First-principles data

r2SCAN+rVV10 run on H-precovered InN(0001̄), reaction site excepted, reaction CH3* → CH3(g) (desorption of a radical) at a surface N atom, H coverage of 3/4 monolayer, adjacent N-H group, surface supercell of 1.30 nm² finished: r_N-C of the bond to be broken, before breaking = 1.49 Å
r²SCAN run on sinoite (disilicon dinitride oxide), Cr_Si, net spin moment: 1 μB for charge +1, 2 μB for charge 0 (remark: such values missed their lab check) finished: Franck–Condon shift dFC in charge state +1, from the geometry of charge state 0 = 0.69 eV, Huang–Rhys factor on the q = +1 potential energy surface, starting from the q = 0 structure = 9.9, effective phonon energy ħΩ in charge state +1, along the +1/0 configuration coordinate = 55 meV, Franck–Condon shift dFC in charge state 0, from the geometry of charge state +1 = 0.76 eV, Huang–Rhys factor on the q = 0 potential energy surface, starting from the q = +1 structure = 11, effective phonon energy ħΩ in charge state 0, along the +1/0 configuration coordinate = 57 meV
PBE0-D3(BJ)/SMD//B3LYP-D4 run on the aqueous cleavage of the Si-C bond of SiF3-CH=CH2 (a cluster model of a low-k film, as made or after a plasma) by HF, 3 further explicit waters, etchant at 1 mol/L, associative path (remark: this method missed its lab check; in ωB97M-V/SMD it lies below a neighboring minimum, so is no barrier from that side) finished: G(TS1) − G(separated reactants) for Si–F bond formation with H transfer at 25 °C = 35.1 kJ/mol
binary-encounter-Bethe (BEB) theory on G0W0 levels//ωB97X-D3(BJ) run on gaseous Hf(NH2)2(NMe2)2, name: diamidobis(dimethylamido)hafnium (remark: not checked against measurements) finished: total electron impact ionisation cross-section at 10 eV = 0.912 Å², total electron impact ionisation cross-section at 12 eV = 2.38 Å², total electron impact ionisation cross-section at 15 eV = 5.39 Å², total electron impact ionisation cross-section at 20 eV = 11.7 Å², total electron impact ionisation cross-section at 30 eV = 20.4 Å², total electron impact ionisation cross-section at 50 eV = 27.4 Å²
PBEsol on HSE06 geometries run on wurtzite AlN in P63mc, Ca on Al's site next to Ca on Al's site, charge 0, spin 1, about C1 symmetry, nucleus: Al with 4 N at 1.85 to 1.90 Å, 3.45 Å from the atom with the most spin finished: ²⁷Al quadrupolar coupling constant = 4.90 MHz, spin-up minus spin-down electron count in the atom's Voronoi cell = -0.002 electrons
harmonic transition-state theory on r2SCAN+rVV10//rev-vdW-DF2 run on the reaction SiH3CH3* → SiH2CH3* + H* on Si-terminated C54-TiSi2(111) precovered with 3.9 (Cp) per nm², 1.82 nm² cell (remark: the same calculation in rev-vdW-DF2 missed its lab check on clean surfaces' barriers; the layer has a lower arrangement that the search missed) finished: base-10 logarithm of the forward reaction rate constant in s⁻¹ at 200 °C = 3.7, base-10 logarithm of the forward reaction rate constant in s⁻¹ at 300 °C = 4.9, base-10 logarithm of the forward reaction rate constant in s⁻¹ at 400 °C = 5.7, common logarithm of the reaction probability per surface collision from the gas phase at 300 °C, layer blocking not included = -7.7
rev-vdW-DF2 run on adsorbate-free wurtzite-structure ZnO(101̄0), ordered monolayer of the thiol C6H6S (R-SH → RS* + H*, R = phenyl, H* on a surface anion), surface density 2.98 molecules per nm², 1 in each cell (remark: this kind of calculation missed its lab check; such tilts were far too large) finished: chain tilt with respect to the substrate normal = 55 deg
HISS run on O vacancy with added H near the interface of monoclinic HfO₂(001) on amorphous SiO₂, m-HfO₂ side of interface 1, defect-interface separation 5.9 Å (remark: one site in one model; includes a wider rearrangement of the stack; its depth differs with its charge; not checked against measurements) finished: energy released on binding a free H atom, with the defect in charge state -1 both before and after = 2.97 eV, binding energy (positive if bound) relative to a free H atom (Fermi level at the CBM of monoclinic HfO2) = 2.84 eV
HSE06 run on monoclinic ZrO2 in P21/c, Sr on Zr's site, net spin 0 μB at charge 0 and 1 μB at charge -1, in a metastable form at charge -1 (remark: one charge is never the lowest (negative U); the carrier changes its orbital on the way; one vibration describes it poorly; the host also self-traps holes; such barriers missed their lab check, and real ones can be far lower) finished: hole capture barrier Eb (classical, CCD, initial charge state q = -1) = 0.89 eV
r2SCAN ΔSCF on r2SCAN+rVV10 geometries run on bare hexagonal La₂O₃(0001) surface, C atom (bonded to O and Mo, and to La of the surface) of intact adsorbed Mo(CO)6, surface coverage 0.83 nm⁻² (remark: not checked against measurements; a bond of the surface opens; a little less sure, as it converged slowly) finished: core-electron binding-energy shift of C 1s relative to C bonded to O and Mo in molybdenum hexacarbonyl vapour = -2.46 eV, final-state (screening) part of the C 1s shift (relative to C bonded to O and Mo in gaseous hexacarbonylmolybdenum) = -1.44 eV
ωB97M-V//r2SCAN+rVV10 run on clean GaAs(110), strained by −3.0% in its plane, neutral Sb atom on As's site, 1.27 nm² cell (remark: r2SCAN+rVV10 missed its lab check) finished: E(top layer) − E(layer 6) = -0.46 eV, E_seg (layer 6 → layer 2), negative if favorable = -0.08 eV, segregation energy from the sixth atomic layer to the third atomic layer, negative if favourable = -0.11 eV, fourth-layer segregation energy, referenced to the sixth layer, negative if favourable = -0.01 eV
RPBE//r2SCAN+rVV10 run on hydroxylated α-cristobalite SiO₂(101) with 4.9 single silanols per nm², reaction O-H* + SiMe3Cl + H2O → O-SiMe3* + HCl + H2O (first ligand exchange), in-plane supercell area 1.63 nm² (remark: r2SCAN+rVV10 missed its lab check on barriers) finished: back-reaction barrier (largest minimum-to-saddle climb) = 1.09 eV
r2SCAN+rVV10 run on cation-codoped polar orthorhombic HfO₂ containing Sc (6.25% of cation sites) and P (6.25% of cation sites), zero external stress, one Hf₂₈Sc₂P₂O₆₄ SQS supercell, one domain, index 1 for the long axis and 3 for the polar axis, pointing along P relative to fluorite (remark: not checked against measurements) finished: elastic modulus C44 = 76 GPa, elastic modulus C55 = 53 GPa, elastic modulus C66 = 93 GPa
ωB97M-V/SMD//B3LYP-D4 run on the aqueous cleavage of the Ge-H bond of Ge(GeH3)3-H (a cluster model of germanium) by OH⁻ with N(CH3)4⁺, 3 further explicit waters, etchant at 1 mol/L, its parts already together, direct path with no adduct (remark: this method missed its lab check; no saddle was found, so a constrained structure stands in for it; in ωB97M-V/SMD it lies below a neighboring minimum, so is no barrier from that side) finished: free energy ΔG at 25 °C of the first activated complex, in which Ge-O forms as Ge-H breaks, taking the separated reactants as zero = 109.0 kJ/mol
r2SCAN+rVV10 run on Si(100)-2×1 saturated with one NH₂ and one H per dimer (NH₂ groups aligned on one side of the row), band of the symmetric N-H stretch of NH2 bonded to Si (3 modes per cell) at the reacting site before the step N-H* + SiMe3(NMe2) → N-SiMe3* + HNMe2, 1.2 nm² per periodic cell (remark: not checked against measurements) finished: absolute IR intensity A per cell (E-field perpendicular to the surface) = 10 km/mol
LAK on r2SCAN geometries run on amorphous GaZnO_x (Ga/Zn = 1/1), O atom (bonded to 2 Ga and 1 Zn; 3.52 Å from the defect) at an O vacancy holding one H (charge +1; as H on metal; the missing O was bonded to 2 Ga and 1 Zn; nearest metals Ga at 1.6 Å, Ga at 2.0 Å, Zn at 2.5 Å, Zn at 3.1 Å and Zn at 3.3 Å) (remark: such values missed their lab check; a learned potential made the glass) finished: ¹⁷O quadrupole coupling constant (C_Q) = 4.72 MHz
ωB97X-D3(BJ) run on the gas-phase ligand exchange V(N(CH3)2)4 + AlH3 → VH(N(CH3)2)3 + AlH2(N(CH3)2) finished: V–N bond distance (reacting bond, first reactant) = 1.85 Å, first-reactant Mayer bond order for the V–N bond that undergoes reaction = 0.95, atomic charge of V in the first reactant from Hirshfeld population analysis = 0.43 e, internuclear distance of the reacting Al–H bond in the second reactant = 1.59 Å, Mayer bond order of the reacting Al-H bond in the second reactant = 0.95, Hirshfeld partial charge on the Al atom of the second reactant = 0.49 e
HSE06 run on ordered Hf₀.₅Zr₀.₅O₂ in Pc, No. 7, Al_Zr–Y_Zr complex, polar orthorhombic phase, Hf and Zr in alternate (001) planes, charge -1, spin 1/2, about C1 symmetry, nucleus: Hf with 7 O at 2.03 to 2.30 Å, 2.3 Å from the atom with the most spin (remark: this charge is never the stable one; the isotropic part lacks core polarization) finished: ¹⁷⁷Hf isotropic hyperfine parameter a_iso = -9.82 MHz, ¹⁷⁷Hf dipolar HFC A_dip (A∥ = A_iso + 2A_dip) = -0.26 MHz
ωB97M-V/SMD//B3LYP-D4 run on silicon nitride Si-N scission by OH⁻ with N(CH₃)₄⁺ (aqueous, cluster model Si(NH₂)F₂-N(SiH₃)₂), reactants plus 3 explicit H2O, preformed etchant complex conc. 1 M, associative mechanism (remark: this method missed its lab check; ωB97M-V's Si-N barriers are far below those from measured etch rates) finished: gas-phase electronic component of the free-energy barrier at 25 °C = 127.6 kJ/mol, implicit solvation contribution to the free energy barrier at 25 °C = -59.4 kJ/mol, contribution of the zero-point energy change to the free energy of activation at 25 °C = -3.6 kJ/mol, ΔH‡_thermal (25 °C, excl. ZPE) = -1.2 kJ/mol, −TΔ‡S (25 °C) = 1.7 kJ/mol
rev-vdW-DF2 run on CH₂ adsorbed on Ru(0001) in the presence of 1.3 preadsorbed ethylbenzene molecules per nm², 1.59 nm² cell, PhEt: ethylbenzene (remark: this method missed its lab check on clean surfaces; the clean surface's cell may differ in width) finished: adsorption energy difference from the bare surface (positive if weaker) = 0.05 eV
RPBE//rev-vdW-DF2 run on EtCp elimination from Al(CH₃CH(CH₂)CH₃)2(EtCp)* to Al(CH₃CH(CH₂)CH₃)2* + EtCp* on the Al-terminated NiAl(100) slab (remark: this method puts whole depositions too far uphill; a bond is so stretched that an adsorbate may be little more than its pieces; an adsorbate's ring lies on the surface, and has nearly left its metal) finished: energy change of the surface reaction, each species adsorbed on its own = -1.29 eV
binary-encounter-Bethe (BEB) theory on G0W0 levels//ωB97X-D3(BJ) run on gaseous ZrFCl3, name: trichlorofluorozirconium (remark: not checked against measurements) finished: total electron impact ionisation cross-section at 15 eV = 1.50 Å², total electron impact ionisation cross-section at 20 eV = 5.11 Å², total electron impact ionisation cross-section at 30 eV = 9.91 Å², total electron impact ionisation cross-section at 50 eV = 13.8 Å², total electron impact ionisation cross-section at 70 eV = 14.7 Å², total electron impact ionisation cross-section at 100 eV = 14.4 Å²
rev-vdW-DF2//r2SCAN+rVV10 run on α-AlF3(01-12) at its sixfold site, ligand transfer F* + BBr3 → Br* + BFBr2, which hands Br to a top Al atom (originally bonded to 6 F), 1.92 nm² cell (remark: not checked against measurements) finished: adsorption energy of the unreacted molecule (negative = exothermic) = -0.84 eV, reaction energy ΔE = E(separated products) − E(separated reactants) = -0.26 eV, energy of reaction from the isolated reactants to the adsorbed products, without desorption = -1.05 eV, energy change on desorption of the gaseous product = 0.80 eV
PBEsol run on Mn replacing Al at the Σ = 3 (112)[11̄0] symmetrical tilt grain boundary in Cu3Au-type Al₃Sc, number of solute atoms per unit GB area = 1.22 nm⁻² finished: Mn impurity moment = 3.27 Bohr magnetons
transition-state theory on RPBE with PBEsol's prefactor run on single Ti atom adsorbed at a close-packed step of Ta(110) (remark: the same calculation in r2SCAN+rVV10 missed its lab check on barriers; functionals disagree on its spin) finished: terrace site-to-site jump frequency per path at 25 °C = 3.4e+08 s⁻¹, terrace site-to-site jump frequency per path at 100 °C = 2e+09 s⁻¹, terrace site-to-site jump frequency per path at 250 °C = 1.5e+10 s⁻¹, terrace site-to-site jump frequency per path at 400 °C = 4.7e+10 s⁻¹
PBEsol on rescaled r2SCAN geometries run on titanium mononitride (TiN) in Fm3̄m, No. 225, P at a vacancy trap on the N sublattice, N vacancy creation plus P insertion beside 6 Ti, chemical potentials set by P2 gas and pure nitrogen (remark: not checked against measurements) finished: energy of solution ΔE_sol (ZPE not included) = 3.29 eV, E_sol incl. r2SCAN ZPE = 3.36 eV
r²SCAN run on gallium(III) arsenide (GaAs) in F4̄3m, No. 216, interstitial Zn atom at the Ga-type core of the Frank partial of vacancy character, b = 1/3⟨111⟩, line direction ⟨110⟩, stacking fault on (111), lowest-energy core structure found, one defect per 16.0 Å of dislocation line (remark: not checked against measurements) finished: charge transition level ε(+2/0) in the bulk, relative to the VBM = 0.55 eV
HSE06 on r2SCAN geometries run on amorphous InZnO_x (In/Zn = 1/5), Zn atom (bonded to 4 O; 3.75 Å from the defect) at an O vacancy (charge +2; the missing O was bonded to 4 Zn; nearest metals Zn at 1.9 Å, Zn at 1.9 Å, Zn at 2.1 Å, Zn at 2.3 Å and Zn at 3.4 Å) (remark: such values missed their lab check; a learned potential made the glass; includes a lasting rearrangement of the glass) finished: electric quadrupole interaction constant C_Q(⁶⁷Zn) = 11.2 MHz
rev-vdW-DF2 run on bare β-Ga₂O₃(010), ordered monolayer of the thiol C18H38S (R-SH → RS* + H*, R = octadecyl, H* on a surface anion), surface density 4.37 molecules per nm², 3 in each cell (remark: this kind of calculation missed its lab check) finished: adlayer thickness from the outermost atom of the uncoated surface to that of the adsorbates, disregarding hydrogen = 19.9 Å
G0W0@ωB97X-D3(BJ)//ωB97X-D3(BJ) run on gaseous Si(allyl)H3, name: (allyl)silane finished: BE of occupied level 7 (levels counted from the highest, degeneracies grouped) = 15.0 eV, BE of occupied level 8 (levels counted from the highest, degeneracies grouped) = 16.2 eV, BE of occupied level 9 (levels counted from the highest, degeneracies grouped) = 17.8 eV, BE of occupied level 10 (levels counted from the highest, degeneracies grouped) = 18.9 eV
LAK ΔSCF on r2SCAN geometries run on amorphous oxide with a metal composition of In:Ga:Zn = 5:1:6, O atom (neighbours Ga at 1.85 Å (which has 4 O), Zn at 1.94 Å (4 O), In at 2.14 Å (6 O)), quenched structure 7, no defects (remark: not checked against measurements; a learned potential made the glass) finished: ΔBE(O 1s) relative to the O mean in the defect-free film = 0.14 eV
r²SCAN run on Ga dangling bond back-bonded to three N atoms near the interface of SiO₂ on the polar faces of Al₀.₂₅Ga₀.₇₅N, 0.6 Å into the Al0.25Ga0.75N from interface 1, the metal face, (0001), of Al0.25Ga0.75N against SiO2, total charge 0, reaction: Ga• + H2O → Ga-OH + H (remark: one path at one site in one model; the released atom ends up bonded, not free; more than one step, with one saddle converged; the products have a lower arrangement; only H's modes are counted, with one too many at the saddle; not checked against measurements) finished: zero-point energy of the transition state minus that of the reactant state, with hydrogen = -0.180 eV, ΔZPE of the forward barrier for D = -0.127 eV, zero-point contribution to the barrier of the back reaction with hydrogen = -0.027 eV, ΔE_ZPE,rev (D) = -0.019 eV, zero-point vibrational energy (ZPVE) correction to the energy of reaction, with H = -0.153 eV, change in reaction energy due to zero-point energy, deuterated = -0.108 eV